Simulation summary

Within PET-OMat-S (machine-learned potential), orthorhombic LuNi$_2$B$_2$C (Fmmm) is found to have a mean atomic volume of 10.5 A^3/atom.